W (Im-3m), interstitial W, W-W dumbbell on W's site, oriented about ⟨1-22⟩ by RPBE + dilute-defect thermodynamics with r2SCAN vibrations (remark: not checked against measurements) -> log10 c$_{eq}$ (per lattice site) at 400 °C -68.6
HfO$_{2}$ (hafnium oxide) (P2$_{1}$/c), (010) surface plane, baddeleyite structure, axes a < b < c, β = 100°, 15.5 Å slab, relaxed in the 1×1 cell, cut between atomic planes 0.08 Å apart, with O outermost on both sides by r2SCAN (remark: may depend on the slab's thickness; the slab may have begun to change phase, so it may depend on the thickness; may be a surface state) -> ionisation potential (vacuum level minus highest occupied level) 8.27 eV
hydrogenated amorphous silicon carbonitride (a-SiCN:H, 39 at.% H, Si$_{36}$N$_{22}$C$_{28}$H$_{54}$ cell), reaction Si-C + H2O → Si-OH + H-C of one molecule with one Si-C bond, at one 1.85 Å bond picked as typical, with the attacked Si bonded to 1 H, 1 N and 2 C, and the leaving C to 1 H and 3 Si at angles of 106°, 110° and 116° to the bond by PBE0-D3(BJ) on r2SCAN+rVV10 geometries (remark: the glass is a bond-switching model) -> calculated E$_{g}$(Γ) before the molecule arrives 5.67 eV, calculated band gap E$_{g}$ of the simulation cell (Γ point, pre-reactive complex) 5.68 eV, calculated gamma-point energy gap of the simulation cell at the TS geometry 5.59 eV, calculated HOMO–LUMO gap of the product cell at Γ 5.69 eV
interstitial O in amorphous InGaZnO4 (cooled at 3 K/ps), at a site where it rests at charge 0 as a peroxide ion, with O bonded to In at 2.19 Å, In at 2.22 Å, Zn at 2.26 Å, and O bonded to Ga at 2.10 Å, Zn at 2.11 Å by HISS (remark: a learned potential made the glass; not checked against measurements, and a related check on crystals missed; a single hole may be bound too weakly; one site in one model) -> defect correlation energy U_eff -0.70 eV
rutile germanium dioxide (P4$_{2}$/mnm), N$_\text{O}$ defect, charge -1, no free-carrier scattering, averaged over directions by r2SCAN + T-matrix and Boltzmann transport (remark: this method missed its lab check on dopants that give free carriers; the defect's scattering is probably a little low) -> κ$_{lat}$(300 K) at a defect concentration of 1×10¹⁷ cm⁻³ 53.5 W m-1 K-1, 300 K lattice thermal conductivity at a defect density of 1E18 cm-3 53.5 W m-1 K-1, k$_{L}$ (300 K, defect conc. 1e19 cm⁻³) 53.3 W m-1 K-1, κ$_{L}$ at 300 K with 1 × 10²⁰ defects/cm³ 51.3 W m-1 K-1, lattice thermal conductivity at 300 K for a defect concentration of 1 × 10²¹ cm⁻³ 40.5 W m-1 K-1
bilayer of WSSe (Se-W-S from the bottom) on MoSe2 midway between AbA BcB and AbA CaC stacking, sites lettered from the bottom, anions in capitals, strained to a common lattice by rev-vdW-DF2 in Quantum ESPRESSO on VASP's geometries (remark: not checked against measurements; sensitive to the choice of valence shells) -> relative stacking energy (AbA BcB set to zero) 12.58 meV per unit cell
HfN (Fm-3m), Ti migration by the vacancy mechanism, on Hf's site, paired with a vacancy of Hf, rich limits set by the pure elements or spontaneous vacancies, ignoring other compounds by PBEsol on r2SCAN geometries (remark: the same calculation in r2SCAN missed its lab check; diffusion in real samples may be far faster) -> Hf-rich activation energy for diffusion via equilibrium vacancies 6.20 eV, N-rich activation energy for diffusion via equilibrium vacancies 4.30 eV
*NH$_{2}$N → *NHN + *H over Ru(10$\bar{1}$1) by optB88-vdW//rev-vdW-DF2 (remark: not checked against measurements) -> reaction energy relative to isolated adsorbed species, without coadsorbate interactions -0.67 eV
clean Si(001)-2×1, reaction H2S(g) → SH* + H* (dissociative adsorption) at the two atoms of one dimer (bare Si and bare Si), 2.36 nm² cell by RPBE//r2SCAN+rVV10 (remark: r2SCAN+rVV10 missed its lab check on barriers) -> surface reaction barrier from the adsorbed reactant, E$_{act}$ 0.18 eV, E$_{TS}$ − E(separated reactants) -0.32 eV, reverse reaction barrier 1.70 eV
MoSi$_{2}$ (molybdenum disilicide) (I4/mmm), suspended (110)-oriented film, 0.45 nm in thickness,, 2 atomic layers by RPBE on rescaled r2SCAN geometries -> density of states at the Fermi level 0.664 states/(eV atom)
electron-induced heterolytic cleavage BH$_{2}$(AsH$_{3}$) → BH(AsH$_{3}$)⁺ + H⁻ with isomerization of the cation in the gas phase by PBE0-D3(BJ)//ωB97X-D3(BJ) (remark: not checked against measurements; the neutral has a lower form) -> thermodynamic threshold energy at 0 K 9.97 eV
LiF(100) facet, reaction Li* + F* + HBr(g) → Li vacancy + LiBr(g) + HF(g) at a top Li atom (originally bonded to 5 F), 1.18 nm² cell by rev-vdW-DF2//r2SCAN+rVV10 (remark: r2SCAN+rVV10 missed its lab check on which materials etch) -> overall energy of reaction per atom etched 3.41 eV
ZrO2 (P42/nmc), interstitial Ta by HSE06 (remark: a lower state may be missing; spin-orbit coupling matters here, and is left out; less sure for a partly filled d or f shell; the host's gap may be too narrow; this method missed its lab check) -> (3+/+) CTL above the VBM 3.82 eV, (3+/+) CTL below the CBM 1.92 eV
fluorine-terminated (0001) surface of α-quartz SiO$_{2}$ (9.7 F atoms per nm²), etch step (*O)SiF3 + FNO(g) → *ONO + SiF4(g) (FNO breaking the last Si-O back bond; once the site has reacted with 1 HF), 1.44 nm² cell by r2SCAN+rVV10 (remark: this method missed its lab check on barriers; a lower path may exist) -> E(TS) − E(adsorbed reactants) 0.97 eV, energy of the transition state with respect to the infinitely separated reactants 0.70 eV, backward activation energy E$_{a}$,b (adsorbed products as reference) 1.17 eV, largest forward energy span between any two states of the reaction profile, including desorption 0.97 eV
amorphous In-Ga-Zn oxide (In:Ga:Zn = 1:1:2), Zn atom (neighbours O at 1.90, 1.93 and 1.98 Å; nearest metal Ga at 3.08 Å; 2.06 Å from the defect) at an O vacancy (charge +1; the missing O was bonded to 1 Ga and 3 Zn; nearest metals Ga at 1.6 Å, Zn at 2.0 Å, Zn at 2.1 Å, Zn at 2.3 Å and Zn at 3.3 Å) by r2SCAN (remark: a learned potential made the glass; this form is never the stable one in HSE06) -> s-channel spin population in the atom's projector augmented-wave sphere 0.007 electrons, atomic p spin population (PAW sphere) 0.016 electrons, net spin of d character in the atom's projector augmented-wave sphere 0.010 electrons
Cu at the Σ9 (114)[1-10] symmetric tilt grain boundary in bcc Mo, one solute atom per 0.84 nm² by PBEsol (remark: only its sign in r2SCAN was checked against measurements) -> Δ(2γ_int) per solute atom in the Rice-Wang model, solute in the as-cleaved position (negative = embrittling) -0.50 eV